First-principles data

surface reaction cyclo[C(O)CCHCH2CCHCHCH2](ads) → cyclo[CCCH2CHCHCCH2CH](ads) + O(ads) on Rh(211) | rev-vdW-DF2 | breaking O-C bond distance at the TS: 1.91 Å | transition-state imaginary-mode wavenumber with immobile slab atoms, sign dropped: 445 1/cm | Q_ads^TS (Bader, net): -1.07 e | zero-point energy correction to the forward activation energy: -0.10 eV
the reaction COOH* → COH* + O* on Ir(111) | rev-vdW-DF2 | breaking O-C bond distance at the TS: 1.87 Å | transition-state imaginary-mode wavenumber with immobile slab atoms, sign dropped: 500 1/cm | Q_ads^TS (Bader, net): -0.67 e | zero-point energy correction to the forward activation energy: -0.09 eV